DFT results

We ran RPBE + transition-state theory with a kT/h prefactor on an O vacancy near the interface of SiO2 on Si(001) (model 3) (5.7 Å into the amorphous SiO2 from interface 1, total charge 0, reaction: Si-Si + H2O → Si-OH + H-Si) (remark: one path at one site in one model; not checked against measurements) and found that its base-10 logarithm of the zero-point-corrected forward rate in s⁻¹ at 125 °C is -10.5, its base-10 logarithm of the zero-point-corrected forward rate in s⁻¹ at 400 °C is -0.7, its log10 of the reverse-reaction rate per second with zero-point vibrational energy correction, 125 °C is -23.6 and its log10 of the reverse-reaction rate per second with zero-point vibrational energy correction, 400 °C is -8.5.